Relaxed structures from a DFT study of the gas-phase reaction CoCp2 + C6H5OH → Co(OC6H5)Cp + CpH; second reactant: a molecular model of a phenolic hydroxyl, surface modeled: an oxidised carbon mask, or a resist

They can include metastable forms and fragments. Learned potentials proposed many of the starting structures.

A free molecule (11 C, 1 Co, 10 H and 1 O atoms, quartet), relaxed in ωB97X-D3(BJ):
23
pbc="F F F"
Co -1.048 1.212 -0.679
C -2.051 -0.484 -1.825
H -1.539 -1.393 -2.141
C -2.746 -0.299 -0.6
H -2.862 -1.043 0.189
C -3.236 1.037 -0.564
H -3.819 1.483 0.241
C -2.845 1.683 -1.777
H -3.096 2.701 -2.073
C -2.107 0.737 -2.554
H -1.672 0.915 -3.537
O 0.53 1.263 0.172
C 1.368 0.361 0.712
C 2.581 0.797 1.27
H 2.81 1.866 1.248
C 3.465 -0.12 1.835
H 4.406 0.236 2.265
C 3.161 -1.485 1.857
H 3.858 -2.201 2.301
C 1.955 -1.921 1.304
H 1.702 -2.985 1.314
C 1.064 -1.01 0.736
H 0.118 -1.351 0.303

A free molecule (11 C, 1 Co, 10 H and 1 O atoms, doublet), relaxed in ωB97X-D3(BJ):
23
pbc="F F F"
Co 0.844 -0.091 0.632
C 2.802 0.546 0.71
H 3.271 0.942 1.61
C 2.108 1.324 -0.285
H 1.938 2.4 -0.246
C 1.619 0.436 -1.261
H 0.999 0.695 -2.119
C 2.013 -0.897 -0.883
H 1.77 -1.808 -1.43
C 2.802 -0.815 0.296
H 3.247 -1.652 0.834
O -0.148 0.555 2.094
C -1.114 0.248 1.255
C -1.054 -1.049 0.661
H -0.544 -1.851 1.21
C -1.89 -1.358 -0.45
H -1.846 -2.358 -0.891
C -2.772 -0.422 -0.933
H -3.42 -0.656 -1.782
C -2.867 0.853 -0.306
H -3.589 1.581 -0.689
C -2.062 1.196 0.752
H -2.108 2.181 1.223

The products' complex (16 C, 1 Co, 16 H and 1 O atoms, doublet), relaxed in ωB97X-D3(BJ):
34
pbc="F F F"
Co -0.559 0.26 -0.081
C -0.689 -1.811 -0.158
H 0.052 -2.441 0.335
C -0.591 -1.318 -1.504
H 0.241 -1.507 -2.181
C -1.697 -0.481 -1.741
H -1.903 0.086 -2.647
C -2.482 -0.452 -0.537
H -3.391 0.13 -0.4
C -1.896 -1.326 0.415
H -2.257 -1.519 1.424
C -2.528 2.461 0.959
H -2.617 3.34 1.625
C -2.949 2.817 -0.444
H -3.974 3.073 -0.724
C -1.892 2.757 -1.274
H -1.898 2.972 -2.344
C -0.691 2.341 -0.515
H 0.334 2.466 -0.864
C -1.065 2.111 0.802
H -0.37 2.067 1.64
O 1.139 0.532 0.53
H -3.14 1.666 1.416
C 2.045 -0.46 0.543
C 2.297 -1.184 1.723
H 1.726 -0.928 2.62
C 3.248 -2.204 1.74
H 3.427 -2.757 2.668
C 3.97 -2.525 0.587
H 4.714 -3.326 0.604
C 3.731 -1.804 -0.586
H 4.292 -2.041 -1.495
C 2.782 -0.783 -0.611
H 2.592 -0.212 -1.525
